First-principles data

Task: estimate the r²SCAN result for Pd2Rh4Hf2B (I4/mmm, #139).
Answer: bulk modulus B 228 GPa